First-principles data

| crystal | symmetry | system | theory | remark | result | lab value |
|---|---|---|---|---|---|---|
| TiIrO4 | Cmmm | neutral O vacancy (next to 2 Ir and 1 Ti), 24-atom cell | revPBE | - | density of states N(E) averaged over approximately E_F ± 0.4 eV 0.435 states/eV per atom | - |
| SrFI | P4/nmm | - | PET-MAD-S 1.6 (machine-learned potential) | doubtful: it relaxed to a cell whose proportions differ from the given one's by over 8% | atomic volume 27.2 Å^3/atom | - |
| Mn₂PdAgAs₂ | P4̄m2, #115 | (001) slab, 13.0 Å film | PBEsol | not the ground state | WF 4.15 eV | - |
| SnSi7Ge8 | I-4m2 | neutral H interstitial, 32-atom cell | LDA | doubtful | net spin magnetic moment per cell 0.156 μ_B; maximum spin magnetic moment on a single atom 0.019 μ_B | - |
| Cd₃S₂Se | P3m1, #156 | (112̄0) slab, 6.4 Å film | rev-vdW-DF2 | - | IP 5.98 eV | - |
| ZnLi₂Si₂O₆ | P2, #3 | - | r²SCAN | - | electron effective mass 0.53 m₀ | - |
| YAlO₃ (yttrium monoaluminate) | R3, #146 | phosphorus at the oxygen position (next to 2 Al), 16.7% P | PBE | - | net spin magnetic moment per cell 1 μ_B; maximum spin magnetic moment on a single atom 0.423 μ_B | - |
| LaRu3SiSb | P-6m2 | (11-20) surface, 8.6 Å film | PBE | doubtful: it includes the strain energy of another functional's geometry | surface formation energy 1.35 J m⁻² | - |
| ferroelectric orthorhombic hafnium dioxide | - | - | PW91 | doubtful: it includes the strain energy of another functional's geometry | ΔE_f -3.64 eV/atom | HfO2 (monoclinic, P21/c): formation enthalpy -1144.7 kJ/mol, or -3.9547 eV/atom (298 K) |
| beta-trisilicon tetranitride | P6₃/m, #176 | carbon at the nitrogen position (site 2 of 2), 1 in 16 | PBE+D3 | - | net spin magnetic moment per cell 1 μ_B; maximum spin magnetic moment on a single atom 0.374 μ_B | - |
| HfSe2 | - | neutral Se vacancy in a sheet, 36-atom cell, Hf-rich | PBEsol | doubtful | defect formation energy 0.97 eV | - |
| Zr₄Hf₈Lu₃Y | P6̄m2, #187 | - | MACE-MPA-0 (machine-learned potential) | - | ΔE_f 0.06 eV/atom | - |